Crystal & Symmetry & Case & Functional & Result \\
\hline
Nb$_{5}$Ni$_{4}$P$_{4}$ & I4/m, No. 87 & face: (3 0 1), rich: P & r2SCAN meta-GGA & minimum surface energy among (301) terminations at the P-rich end of the chemical potential range 1.86 J m-2 \\
TaV2C2 & R-3m & dilute Rh solute & r2SCAN meta-GGA & solution enthalpy ΔH$_{sol}$ of rhodium 0.69 eV; solution enthalpy ΔH$_{sol}$ of Rh at the solid solubility limit 1.38 eV; relaxation volume of the Rh solute 9.7 Å3 \\
Ni$_{7}$B$_{3}$ & P6$_{3}$mc, No. 186 & - & revTPSS & enthalpy of formation -0.29 eV per atom \\
Ca5ZnO6 & C2/m & - & the study of doping limits (r²SCAN, against HSE06's band edges) & depth of the n-type pinning level below the bottom of the conduction band 1.58 eV; p-type doping limit above the VBM 0.64 eV \\
K$_{2}$ZnTiO$_{4}$ & Pca2$_{1}$, No. 29 & - & r2SCAN meta-GGA & D$_{calc}$ 3.35 g/cc; decomposition energy (negative if stable) 10 meV atom⁻¹; energy of cohesion 4.79 eV per atom \\
TcNi & P4/mmm & - & r2SCAN meta-GGA & atomic volume 12.4 A^3/atom \\
Cu₂MgSiTe₃S & Cm & - & HSE06 hybrid DFT & computed smallest valence-to-conduction band separation at the same k-point 1.78 eV; D$_{calc}$ 4.85 g/cc; decomposition energy (negative if stable) 51 meV atom⁻¹ \\
CoGaGe$_{2}$ & Cmcm, No. 63 & Se at infinite dilution & r2SCAN meta-GGA & solution enthalpy ΔH$_{sol}$ of selenium 0.67 eV; solution enthalpy ΔH$_{sol}$ of Se at the solid solubility limit 1.85 eV; relaxation volume of the Se solute 6.3 Å3 \\
keithconnite (Pd$_{20}$Te$_{7}$) & - & - & r2SCAN meta-GGA & D$_{calc}$ 10.80 g/cc; decomposition energy (negative if stable) 0 meV atom⁻¹; energy of cohesion 3.91 eV per atom; N(E$_{F}$) 0.47 per eV per atom \\
Lu$_{7}$CoW$_{8}$O$_{32}$ & C2, No. 5 & - & r²SCAN+U & D$_{calc}$ 9.60 g/cc; decomposition energy (negative if stable) 25 meV atom⁻¹ \\
Ba$_{2}$MoN$_{3}$ & Cmce, No. 64 & - & r2SCAN meta-GGA & D$_{calc}$ 5.80 g/cc; decomposition energy (negative if stable) 31 meV atom⁻¹; energy of cohesion 5.00 eV per atom; N(E$_{F}$) 0.38 per eV per atom \\
AgCd$_{2}$GaS$_{4}$ & I$\bar{4}$2m, No. 121 & (102) surface plane & r2SCAN meta-GGA & E$_{surf}$ 0.48 J m-2 \\
RbNbOI$_{4}$ & C2, No. 5 & - & r2SCAN meta-GGA & atomic volume 36.4 A^3/atom \\
VFe$_{3}$Al$_{2}$ & P$\bar{3}$m1, No. 164 & - & r2SCAN meta-GGA & atomic volume 12.1 A^3/atom \\
TiVO3 & R3c & (11-20) surface & r2SCAN meta-GGA & r2SCAN-calculated energy of nondissociative adsorption of H$_{2}$ -0.40 eV \\
Gd$_{2}$Zn & I4/mmm, No. 139 & - & r2SCAN meta-GGA & net magnetization 5.32 μ_B/atom \\
LiNbWO6 & R3 & - & r2SCAN meta-GGA & net magnetization 0.00 μ_B/atom \\
LiTaO$_{3}$ & Pnma, No. 62 & - & the study of doping limits (r²SCAN, against HSE06's band edges) & depth of the n-type pinning level below the bottom of the conduction band -0.10 eV \\
ScTaN$_{2}$ & R$\bar{3}$m, No. 166 & - & r2SCAN meta-GGA & enthalpy of formation -1.72 eV per atom \\
Li$_{2}$MgVSi$_{5}$O$_{13}$ & P$\bar{1}$, No. 2 & - & r2SCAN meta-GGA & atomic volume 11.3 A^3/atom \\
Hg$_{2}$Sb$_{2}$O$_{7}$ & Fd$\bar{3}$m, No. 227 & (110) surface plane & DFT (PBEsol) & E$_{surf}$ 1.32 J m-2 \\
Na2CuAl2 & R-3m & - & r2SCAN meta-GGA & D$_{calc}$ 2.13 g/cc; decomposition energy (negative if stable) 122 meV atom⁻¹; energy of cohesion 2.65 eV per atom; N(E$_{F}$) 0.39 per eV per atom \\
monoclinic Ga$_{2}$O$_{3}$ & - & Ti$_{Ga}$ center & the study of a defect in HSE06 (with r²SCAN's lattice and size correction) & HSE06 donor ionization energy 0.75 eV; deepest defect energy level above the VBM or below the CBM, whichever is closer (DFT-HSE06) 0.75 eV \\
LaFeTeO$_{6}$ & P$\bar{3}$1c, No. 163 & - & HSE06 hybrid DFT & net magnetization 0.00 μ_B/atom \\
SrGa$_{4}$O$_{7}$ & C2/c, No. 15 & - & HSE06 hybrid DFT & net magnetization 0.00 μ_B/atom \\
Sc$_{3}$CO$_{2}$ & C2/m, No. 12 & (021) surface plane & r2SCAN meta-GGA & vacuum work function 2.39 eV \\
MgSi & P2$_{1}$/m, No. 11 & - & r2SCAN meta-GGA & shear modulus G 36 GPa; modulus of elasticity in tension 92 GPa \\
stannite Cu2HgGeTe4 & I-42m & - & HSEsol & net magnetization 0.00 μ_B/atom \\
TlTi$_{2}$(PO$_{4}$)$_{3}$ & R$\bar{3}$c, No. 167 & - & HSE06 hybrid DFT & enthalpy of formation -2.57 eV per atom \\
Ti$_{8}$N$_{5}$ & P$\bar{4}$m2, No. 115 & (001) surface plane & the study of adsorption in BEEF-vdW (on RPBE's structures) & σ$_{BEEF}$-vdW(ΔE$_{ads}$(H)) 0.09 eV \\
Co$_{10}$Ge$_{3}$O$_{16}$ & R$\bar{3}$m, No. 166 & Va$_{O}$ (q = 0) center, O-rich conditions & r2SCAN meta-GGA & formation energy 3.83 eV \\
CuIn2AsTe2 & Imm2 & - & r²SCAN+rVV10 & net magnetization 0.00 μ_B/atom \\